First-principles data

compound; symmetry; theory; remark; energy of mixing ΔE_mix (reference states: ZrTiF6 and ZrTiCl6, both in space group Fm-3m) [meV/atom]
ZrTiCl5F; I4mm; SevenNet-l3i5 (machine-learned potential); "not the ground state; doubtful: the cell and its end members may not have kept one structure"; 45.18